## O-deficient site (V_O) with 2 H added, close to the a-Al<sub>2</sub>O<sub>3</sub>/a-InGaZnO<sub>4</sub> interface, 2.0 Å from interface 2 on the amorphous Al<sub>2</sub>O<sub>3</sub> side
r2SCAN results
remark: one site in one model; one charge is only metastable; the passivant doesn't stay bonded at the defect; includes a wider rearrangement of the stack; an unsure charge correction; its depth differs with its charge; the same calculation in HSE06 missed its lab check
+4/+2 CTL referenced to the VBM of amorphous InGaZnO<sub>4</sub>: 1.70 eV

## extra O atom at an interstitial site near the amorphous SiO<sub>2</sub>/amorphous InGaZnO<sub>4</sub> interface, depth of 1.6 Å in amorphous SiO<sub>2</sub> from interface 2, 2 O neighbor(s) in charge state +2, 2 Si neighbor(s) in charge state -2
r2SCAN results
remark: one site in one model; a metastable level in HSE06; the defect moves or rebonds away from this site; not converged with the cell's size; the same calculation in HSE06 missed its lab check
0/-1 CTL referenced to the VBM of amorphous InGaZnO<sub>4</sub>: 1.34 eV
-1/-2 CTL referenced to the VBM of amorphous InGaZnO<sub>4</sub>: 1.06 eV